1. O6Pd2Zr [P-31m], (11-20) surface, 5.1 Å thick: r2SCAN meta-GGA ionization potential (IP) 7.06 eV
2. KAgC2 [P4/mmm], (110) surface, 12.0 Å film: r2SCAN meta-GGA ionization potential (IP) 5.30 eV
3. C2CoLa [Cc], (010) surface, 8.1 Å thick: DFT (PBEsol) ionization potential (IP) 3.03 eV
4. CoAlF6 [R-3], (10-10) surface, 7.2 Å film: HSEsol (remark: doubtful: this k-mesh is coarse for a metal) ionization potential (IP) 10.76 eV